Computed values

compound  symmetry  system  functional  remark  result
GaAs  -  sodium at the gallium position, energetically preferred configuration in each charge state  r²SCAN  -  triply degenerate eigenvalue of the elastic dipole tensor (q = -2, EF = Ev, > 0 for dilatation of the crystal) 6.4 eV
clean (-111) facet of m-ZrO2  -  reaction Zr(OCH3)4* + 4 H* (on O) → Zr vacancy holding 4 H + Zr(OCH3)4(g) at a top Zr atom (originally bonded to 6 O), 1.33 nm² supercell  r²SCAN+rVV10  not checked against measurements; a state may be metastable  energy change on desorption of the etch product 4.71 eV
Al vacancy near the heterointerface of Al0.25Ga0.75N grown pseudomorphically on GaN(0001)  -  Ga-polar (0001) GaN/Al0.25Ga0.75N interface 1, 1.6 Å into the Al0.25Ga0.75N, site with 4 N bonds  TASK  one site in one model; a metastable level in HSE06; the defect moves or rebonds away from this site; the same calculation in HSE06 missed its lab check  +3/+2 CTL relative to the GaN VBM 0.67 eV
transfer of one hydrogen atom from SiH4* to the surface, leaving SiH3*, on NiSi(111) (Ni/Si-terminated, 8.6 preadsorbed CO/nm²)  -  supercell area of 1.16 nm²  RPBE//rev-vdW-DF2  the surface itself rearranges; the layer rearranges into a higher form than its reference, and a lower one may exist; the barrier may be too low, as DFT didn't follow the whole path; the clean surface's value is doubtful; it binds differently on the clean surface  transition-state destabilization relative to the clean surface, both energies referenced to the gas (positive = less stable) 1.53 eV
out-diffusion of oxygen at the stepped (211) surface of iridium  -  O coverage 15.1 atoms/nm² (11 per cell), most weakly bound atom moving from its most stable subsurface site (depth ≤ 2.15 Å) to its most stable surface site, the rest staying adsorbed  rev-vdW-DF2  not checked against measurements  overall energy barrier without zero-point correction 2.36 eV; ZPE(TS) − ZPE(IS) -0.04 eV; pre-exponential factor at 300 °C 9.9e+12 s⁻¹
bare AlN(10-10)  -  N atom (in C4H12N2Sn; bonded to 2 C and Sn) of reacted Sn(NMe2)4 (split into C4H12N2Sn (on Al and N), C2H6N (on Al and N) and C2H6N (on Al)), coverage 0.59 per nm²  r²SCAN on r²SCAN+rVV10 geometries  other products may be lower  initial-state Bader charge of N (no core hole) -1.29 e; atoms-in-molecules (AIM) charge on N with the core vacancy present and its charge counted -1.20 e; Bader electron gain ΔN of the adsorbate in response to core ionization (overestimates the transferred charge) 0.19
Ge  -  silicon-hydrogen pair (Si_Ge–H_i), at the measured lattice, charge 0, spin 1/2, about C3v symmetry, nucleus: Ge with 4 Ge at 2.43 to 2.45 Å, 3.71 Å from the atom with the most spin, mean of 3 alike  HSE06  this charge is never the stable one; probably depends on the cell's size; the isotropic part lacks core polarization  ⁷³Ge A-tensor principal component with the smallest absolute value -14.5 MHz; intermediate-magnitude principal value of the ⁷³Ge hyperfine tensor -15.3 MHz; principal ⁷³Ge HFCC of greatest magnitude -16.0 MHz
the reaction CHCHCCHC* → CHCHCCH* + C* on Rh(100)  -  -  r²SCAN+rVV10//rev-vdW-DF2  not checked against measurements  reaction energy with each species adsorbed separately -1.01 eV
gas-phase abstraction Nb((CH3)3CN)(N(CH3)2)3 + CH3 → Nb((CH3)3CN)(CH3NCH2)(N(CH3)2)2 + CH4  -  -  PBE0-D3(BJ)//ωB97X-D3(BJ)  the same calculation in ωB97M-V missed its lab check on activation energies  activation enthalpy ΔH‡ at 298 K for the doublet pathway from isolated reactants 16.3 kJ/mol
AlAs  -  In_i diffusion, path: the lowest for long-range travel, charge +1  HSE06  a rival form or path lies close; not checked against measurements  volume of migration, defined as +∂Em/∂p -1.7 Å^3; minimum ∂Em/∂ε_biax over orientations, (001) plane, tensile strain positive -4 meV/%; strain derivative of the migration barrier for biaxial strain in the (001) plane (tensile positive), maximum over orientations 33 meV/%; lower limit over orientations of the slope of hopping barrier versus tensile strain, uniaxial loading along [110] -29 meV/%; upper limit over orientations of the slope of hopping barrier versus tensile strain, uniaxial loading along [110] 45 meV/%
aqueous-phase Si–N bond cleavage of Si(OSiH3)3–NHSiH3 (silicon oxynitride cluster) by OH⁻ in the presence of N(CH3)4⁺  -  microsolvated by 3 additional H2O, c(preassociated etchant) = 1 mol/L, associative path  r²SCAN-D4/SMD//B3LYP-D4  this method missed its lab check  ΔG(separated reactants → reactant complex) at 25 °C 27.0 kJ/mol; Gibbs energy of activation Δ‡G for TS1 measured from the isolated reactants (formation of the Si-O bond, 25 °C) 36.2 kJ/mol; G(adduct intermediate) − G(separated reactants) at 25 °C -6.4 kJ/mol; Gibbs energy change from the separated reactants to transition state 2 (Si–N bond scission accompanied by 2 hydrogen transfers) at 25 °C 33.9 kJ/mol; ΔG of the product complex vs. separated reactants (25 °C) -44.4 kJ/mol
cubic La2O3  -  interstitial ruthenium  DD-RSH-CAM  a lower state may be missing; less sure for a partly filled d or f shell; r2SCAN misplaces the host's 4f levels; the host's gap may be too wide; this method missed its lab check  charge-state transition level (+/0) referenced to the VBM 4.90 eV; charge-state transition level (+/0) under the CBM 1.32 eV
hydroxylated (-111) face of monoclinic-phase HfO2 with singly coordinated OH at 2.3 nm⁻² and bridging OH at 2.3 nm⁻²  -  gain peak (mostly the S-O stretch of O bonded to S) in the infrared difference spectrum (after less before, reacting groups only, field normal to the surface, 20 cm-1 line width) of the step OH* + MeSO3H → O3SMe* + H2O, 1.3 nm² surface cell  r²SCAN+rVV10  not checked against measurements; the product may have lower forms  infrared intensity per cell of a single line as high as the gain peak 30 km/mol
Ga on Al's site near the interface of amorphous Al2O3 on amorphous InGa3Zn2O8  -  0.8 Å into the amorphous Al2O3 from interface 1, at a site bonded to 6 O, Fermi level at the VBM of amorphous InGa3Zn2O8, against α-Ga and fcc Al  HISS  one site in one model; a hybrid's energy for a metal is a doubtful reference; not checked against measurements  E_form(q = 0) 3.11 eV
missing oxygen atom with 2 added hydrogen atoms near the Si(001)/HfO2 interface  -  2.7 Å from the upper (001) face of Si, interface 1, into amorphous HfO2  TASK  one site in one model; shallow levels aren't counted  charge state of lowest formation energy with EF at the silicon valence band edge 2 e; stable charge state at the Si CBM 0.00 e
single interstitial Co atom in a-ZrSiO4  -  in charge state -1, EF = (E_VBM + E_CBM)/2, averaged over the most favourable site per cell  DD-PBE0 on r²SCAN geometries  not checked against measurements; a learned potential made the glass; an electronic state is unsure; this method may prefer other sites  solution energy (atomic Co reference) 1.14 eV
amorphous gallium zinc oxide with an atomic Ga:Zn ratio of 2:1  -  O atom (bonded to 2 Ga and 1 Zn; 4.00 Å from the defect) at an O vacancy with one H 2.8 Å away (charge -1; as H on metal; the missing O was bonded to 2 Ga and 1 Zn; the metals nearest to the vacant site are Ga at 1.5 Å, Ga at 1.5 Å, Zn at 2.6 Å, Ga at 3.5 Å and Zn at 3.5 Å)  r²SCAN  such values missed their lab check; a learned potential made the glass; metals trap two of the electrons  ¹⁷O quadrupole coupling C_Q (eQV_zz/h) 5.98 MHz; quadrupole asymmetry parameter η 0.39
non-crystalline SiO2 bearing 4.1 surface OH groups per nm²  -  reaction O-H* + O-Ta(OEt)4* → (O)2Ta(OEt)3* + EtOH (later ligand exchange; following O-H* + Ta(OEt)5 → O-Ta(OEt)4* + EtOH; the grafted Ta is bonded to one O and one OH of the surface), cell area 1.45 nm²  r²SCAN+rVV10  not checked against measurements; one patch of a glass that a learned potential made  reaction energy to the separated products 0.83 eV; ΔE (reaction, separated products, best site found) 0.74 eV; reaction energy excluding product desorption -0.20 eV; energy change on desorption of the product molecule (adsorbed → gas) 1.03 eV
reaction Ti(CH3CH(CH3)O)3(CH3C(CH3)O)* → Ti(CH3CH(CH3)O)3* + CH3C(CH3)O* on Si/Ti-terminated C54-TiSi2(131) (axes a < b < c)  -  -  rev-vdW-DF2  this method missed its lab check  energy barrier for the surface reaction from the adsorbed initial state 0.77 eV
alpha-Al2O3  -  carbon at the oxygen position, neutral defect with 2 unpaired electrons, directionally averaged  r²SCAN + T-matrix and Boltzmann transport  this method missed its lab check; leaves out scattering by the defect's spin or reorientation  defect concentration nd that lowers κL by 10% at 300 K 1.8e+20 per cm³
gaseous HtBu-amd  -  name: N,N'-di-tert-butylacetamidine  G0W0@ωB97X-D3(BJ)//ωB97X-D3(BJ)  -  ionization energy of occupied level 1, counted from the highest, degenerate levels grouped 8.1 eV; ionization energy of occupied level 2, counted from the highest, degenerate levels grouped 8.5 eV; ionization energy of occupied level 3, counted from the highest, degenerate levels grouped 10.9 eV; ionization energy of occupied level 4, counted from the highest, degenerate levels grouped 11.4 eV; ionization energy of occupied level 5, counted from the highest, degenerate levels grouped 11.8 eV; ionization energy of occupied level 6, counted from the highest, degenerate levels grouped 12.3 eV
HfSi2  Cmcm  freestanding 0.83-nm-thick (110)-oriented thin film, 14 atomic planes, both surfaces truncated at the Si plane 0.38 Å above the next Si plane  PBEsol on rescaled r²SCAN geometries  not checked against measurements  E − E_bulk per atom (0 K, μ of excess atoms set to that of diamond-cubic Si) 0.430 eV atom⁻¹; surface energy per nominal area at 0 K (excess atoms referenced to diamond-cubic Si) 1.78 J/m^2
an extra W atom in amorphous Zr2Al2O7  -  charge +6, Fermi level at mid-gap, mean over cells' lowest sites  r²SCAN  not checked against measurements; a learned potential made the glass  E_sol (ref. bulk W) 2.12 eV; solution energy (atomic W reference) -5.81 eV
solid Cr(C16H22Si2) (C16H22Si2 has SMILES C[Si](C)(c1ccccc1)[Si](C)(C)c1ccccc1)  -  molecular crystal, space group Pnma, 4 formula units per primitive cell  PBE0-D4//rev-vdW-DF2  the same calculation in rev-vdW-DF2 missed its lab check on differences between like compounds; melting and decomposition are ignored; this method overstates metal-organics' vapor pressures, on average over tenfold; a very soft mode may overstate the entropy and pressure  log10 VP (Pa, 25 °C) -1.6; log10 VP (Pa, 100 °C) 2.1; log10 VP (Pa, 150 °C) 3.8; log10 VP (Pa, 200 °C) 5.2; T_subl at p_sat = 1 Torr 374 K
amorphous gallium zinc oxide with an atomic Ga:Zn ratio of 1:1  -  O atom (of a hydroxyl; neighbours Zn at 1.88 Å (which has 4 O), Zn at 1.98 Å (4 O); H at 0.986 Å; 0.99 Å from the defect) at interstitial H (charge -1; as a hydroxyl; nearest metals Zn at 2.2 Å, Zn at 2.4 Å, Ga at 2.5 Å, Ga at 3.0 Å and Ga at 3.0 Å)  HSE06 ΔSCF on r²SCAN geometries  a learned potential made the glass; metals trap two of the electrons; includes a lasting rearrangement of the glass; without the cell's charged background, about 0.2 eV higher per unit of positive charge  O 1s core-level shift (CLS) from the mean O binding energy in the pristine film 0.37 eV
m-ZrO2  -  arsenic at the zirconium position, spin magnetic moments of 1 and 0 μB in charge states 0 and -1, respectively  DD-r²SCAN  one charge is never the lowest (negative U)  charge-state transition level (0/−) referenced to the VBM 2.20 eV; charge-state transition level (0/−) under the CBM 3.81 eV
H diffusing along the (10-13)[1-210] STGB of hcp Ru  -  -  PBEsol  the same calculation in r2SCAN missed its lab check  interstitial H migration energy along [1-210] 0.50 eV; interstitial H migration energy along [30-3-2] 1.01 eV
gaseous Si(OMe)3(Me-amd)  -  name: (N,N'-dimethylacetamidinato)trimethoxysilane  r²SCAN-D4//ωB97X-D3(BJ)  not checked against measurements; the ion is at best metastable  vertical electron detachment energy of the anion 1.02 eV
Mg2Pd  Fd-3m  r2SCAN structure  HSE06  -  Sharvin conductance per unit area through the (001) plane 0.443 ×10¹⁵ S/m²; Sharvin conductance per unit area through the (110) plane 0.448 ×10¹⁵ S/m²; Sharvin conductance per unit area through the (111) plane 0.443 ×10¹⁵ S/m²
amorphous In-Ga oxide (In:Ga = 1:2)  -  O atom (bonded to 2 In and 1 Ga at 1.84 to 2.12 Å), defect-free, quenched sample 3  LAK on r²SCAN geometries  such values missed their lab check; a learned potential made the glass  ¹⁷O quadrupole coupling C_Q (eQV_zz/h) 4.00 MHz
ZrSiO4  I4_1/amd  vacancy-vacancy pair (V_O–V_Zr), charge 0, atom: Zr with 7 O at 1.97 to 2.24 Å, 3.7 Å from the defect  HSE06 ΔSCF on r²SCAN geometries  such values missed their lab check, which had only other elements  Zr 3d core-level shift (CLS) referenced to the ideal bulk crystal -0.32 eV
polar orthorhombic (Pca21) Hf0.5Zr0.5O2 with Zn on 6.25% of the cation sites and W on 6.25% of the cation sites  -  stress-free, one quasi-random Hf14Zr14Zn2W2O64 cell, uniform polarization reversal through the tetragonal structure  HSE06 on r²SCAN+rVV10 geometries  -  calculated E_gap (at the transition state) 4.20 eV